Calculated properties

monoclinic Cs$_2$CoO$_3$ [C2/m] by r²SCAN+U -> D$_{calc}$ 4.70 g/cc, energy relative to competing phases 33 meV per atom
BaAu2Se2 [C2/m] by r2SCAN -> D$_{calc}$ 8.19 g/cc, energy relative to competing phases 41 meV per atom, cohesive energy 3.76 eV/atom
Yb3Mg3Ga2Ge [P-62m] by r2SCAN -> D$_{calc}$ 6.52 g/cc, energy relative to competing phases 15 meV per atom, cohesive energy 2.82 eV/atom, DOS at E$_F$ 0.94 per eV per atom
NaMgBi [P4/nmm] by PBE -> D$_{calc}$ 4.80 g/cc, energy relative to competing phases -117 meV per atom, cohesive energy 2.12 eV/atom
tetragonal Be$_2$CoMnO$_4$ [I$\bar{4}$] by r2SCAN -> D$_{calc}$ 4.48 g/cc, cohesive energy 5.55 eV/atom
orthorhombic CoMn$_2$O$_4$ [Imma] by r²SCAN+rVV10 -> D$_{calc}$ 5.28 g/cc, energy relative to competing phases 38 meV per atom, cohesive energy 5.18 eV/atom, DOS at E$_F$ 0.03 per eV per atom
cubic TmPdPtSn [F$\bar{4}$3m] by PBE -> D$_{calc}$ 12.72 g/cc, energy relative to competing phases 30 meV per atom, DOS at E$_F$ 0.44 per eV per atom
triclinic Na$_3$Fe$_2$O$_5$ [P1] by r²SCAN+U -> D$_{calc}$ 4.01 g/cc
orthorhombic SiSe2 [Ibam] by r²SCAN+rVV10 -> D$_{calc}$ 3.68 g/cc, energy relative to competing phases 15 meV per atom, cohesive energy 3.90 eV/atom; vs expt.: density 3.65 g/cm³; SiSe2 (phase not stated): cohesive energy 3.61 eV per atom (heats of formation)
orthorhombic K$_2$Si$_2$O$_5$ [Aea2] by r2SCAN -> D$_{calc}$ 2.41 g/cc, energy relative to competing phases 26 meV per atom, cohesive energy 5.51 eV/atom; vs expt.: K2Si2O5 (phase not stated): density 2.456 g/cm³ (298 K)
orthorhombic MnCrSe$_2$Br [Pnma] by r²SCAN+rVV10 -> D$_{calc}$ 5.14 g/cc, energy relative to competing phases 79 meV per atom, cohesive energy 3.73 eV/atom
trigonal NbMoBr$_6$ [P$\bar{3}$1m] by r²SCAN+U+rVV10 -> D$_{calc}$ 4.76 g/cc, energy relative to competing phases 87 meV per atom
hexagonal YRh$_3$B$_2$ [P6/mmm] by r2SCAN -> D$_{calc}$ 8.87 g/cc, cohesive energy 6.24 eV/atom, DOS at E$_F$ 0.36 per eV per atom
YSc6NCl12 [R-3] by r²SCAN+rVV10 -> D$_{calc}$ 3.11 g/cc, cohesive energy 4.83 eV/atom
orthorhombic Cs$_3$Mg$_2$HgBi$_3$ [Pmmn] by r²SCAN+rVV10 -> D$_{calc}$ 6.26 g/cc, energy relative to competing phases 30 meV per atom, cohesive energy 2.13 eV/atom
monoclinic Ca$_3$CoNi$_7$Cu [Cm] by r2SCAN -> D$_{calc}$ 6.23 g/cc, energy relative to competing phases 45 meV per atom, cohesive energy 4.02 eV/atom, DOS at E$_F$ 0.65 per eV per atom
orthorhombic Tl$_7$Mn$_2$F$_{11}$ [Pmm2] by r²SCAN+U -> D$_{calc}$ 7.90 g/cc, energy relative to competing phases 13 meV per atom
LiRhTiO4 [Imma] by LDA -> D$_{calc}$ 5.25 g/cc; vs expt.: LiRhTiO4 (spinel, Fd-3m): density 4.94 g/cm³ (X-ray)
CsFeGeO4 [P321] by r²SCAN+U -> D$_{calc}$ 4.26 g/cc, energy relative to competing phases 71 meV per atom
hexagonal SrAuP [P6$_3$/mmc] by PBE -> D$_{calc}$ 7.41 g/cc, energy relative to competing phases -143 meV per atom, cohesive energy 3.65 eV/atom, DOS at E$_F$ 0.08 per eV per atom
hexagonal SrMn$_4$Bi$_5$ [P6$_3$/mmc] by r2SCAN -> D$_{calc}$ 8.35 g/cc, energy relative to competing phases 53 meV per atom, cohesive energy 2.83 eV/atom, DOS at E$_F$ 0.20 per eV per atom
monoclinic RbScCr$_4$Te$_8$ [C2/m] by r2SCAN -> D$_{calc}$ 5.62 g/cc, energy relative to competing phases 23 meV per atom, cohesive energy 3.37 eV/atom
tetragonal Pt$_2$SeS [P$\bar{4}$m2] by r²SCAN+rVV10 -> D$_{calc}$ 10.48 g/cc, cohesive energy 4.92 eV/atom
Heusler Fe$_2$TiSn [Fm$\bar{3}$m] by r2SCAN -> D$_{calc}$ 8.01 g/cc, cohesive energy 4.43 eV/atom, DOS at E$_F$ 0.552 per eV per atom